1. RbMg4Sb3 (space group P4/mmm, tetragonal): r2SCAN+rVV10 calculated band-gap energy 1.08 eV
2. Ba3Tc2O9 (space group R-3m): r²SCAN calculated band-gap energy 0.00 eV
3. CoNi2 (space group I4/mmm, tetragonal): r²SCAN calculated band-gap energy 0.00 eV
4. Ta4W3Ir (space group Pmmm, orthorhombic): r²SCAN calculated band-gap energy 0.00 eV
5. KLiPaTe3 (space group Cmcm, orthorhombic): HSE06 calculated band-gap energy 2.26 eV
6. Sr5CaO6 (space group C2/m, monoclinic): GW (G0W0@r2SCAN) calculated band-gap energy 5.70 eV
7. Na2CuRhCl6 (space group R3, rhombohedral): r²SCAN calculated band-gap energy 0.96 eV
8. Mn2Fe3V(PO4)6 (space group R3): r2SCAN+U calculated band-gap energy 0.92 eV
9. SiAsS (space group P-1, triclinic): GW (G0W0@r2SCAN) calculated band-gap energy 2.32 eV
10. BaHfH6 (space group P2/c): HSE06 calculated band-gap energy 3.61 eV
11. Mg4PdPtGe2 (space group P-6m2, hexagonal): HSE06 calculated band-gap energy 0.00 eV
12. Rb2AgCrCl6 (space group P-3m1, trigonal): HSE06 calculated band-gap energy 3.13 eV